Within r2SCAN+rVV10, Nb cluster with 3 atoms on a free-standing MoS2 single layer containing V_S at one in 16 top S sites (most stable flat-lying geometry) (remark: the flat form isn't level) is found to have a minimum Nb-Nb interatomic distance in the cluster of 2.48 angstrom, a min. distance to a surface sulfur atom of 2.40 angstrom, a cluster net charge from Bader analysis of 1.68 e, a Σm_Hirshfeld over the cluster atoms (spin only) of 0.9 μ_B and an E_adh, frozen free-cluster reference (positive = bound) of 7.53 eV.